Computed values

zircon (ZrSiO₄), platinum interstitial (Ptᵢ) by hybrid DFT (HSE06) -> Pt–Si nearest-neighbour bond length for charge -3 2.21 Å